Computed values

HSE06 hybrid DFT gives a Si vacancy near the SiO2/SiC (4H) interface on the polar faces, structure model 4 (1.3 Å into the 4H-SiC from interface 2, the C face, (000-1), of 4H-SiC against SiO2, at a site bonded to 4 C) (remark: one site in one model; one charge is only metastable; this method missed its lab check; includes rebonding) a vertical (-4 → -3) level relative to the valence band maximum of 4H-SiC of 3.55 eV, a reorganization energy in the final charge state, q = -4 → -3 of 0.92 eV and a ΔQ (-3/-4) of 4.4 amu^½ Å.